crystal  case  theory  remark  peak absorption cross section at the oxygen K edge (1st peak out of 2) [Mb]  O K-edge XANES peak height (absolute cross section, 2nd of 2 peaks) [Mb]
am-InGaZnO4  O atom (neighbours In at 2.07 Å (which has 5 O), In at 2.14 Å (6 O), In at 2.17 Å (6 O)), non-defective cell, melt-quench realization 8, spectrum broadened by 1 eV, photon energies calibrated using the experimental ZnO peak  r2SCAN with a full core hole  not checked against measurements; a learned potential made the glass  1.04  0.80